Simulation summary

We ran r²SCAN on Y on Hf's site in HfZrO4 (space group Pc) (net spin 2 μB at charge +1 and 1 μB at charge 0, in a metastable form at charge 0) (remark: the same atoms are lower as another defect; one charge would lose its carrier to a band; the host itself traps this carrier about as well; this method missed its lab check) and found that its (+1/0) level relative to the valence band maximum is -0.05 eV and its (+1/0) level's depth below the conduction band minimum is 4.52 eV.